Simulation summary

Calculations on the (101) surface of ThCr2Si2-type LaCo2P2 (I4/mmm) (3.5 Å thick) with PBEsol yield a density of states within about 0.2 eV of the Fermi energy of 0.919 states/eV per atom, a spin polarization near the Fermi level of -40.66 % and a largest on-site spin moment of 0.371 Bohr magnetons.
Calculations on the neutral O vacancy (next to 1 Nb and 2 V) in NbVO5 (Cm) (28-atom host supercell) with PBEsol yield a cell spin magnetic moment of 2 Bohr magnetons and a largest on-site spin moment of 0.553 Bohr magnetons.
Calculations on the neutral C vacancy (site 1 of 4) in Ti4Mo4C5 (Cm) (26-atom host supercell) with vdW-DF2 yield a density of states within about 0.4 eV of the Fermi energy of 0.648 states/eV per atom.
With PET-MAD-S 1.6+D3(BJ) (machine-learned potential), we obtain for CaI2 (calcium iodide) (P-3m1) a mean atomic volume of 40.1 Å^3/atom.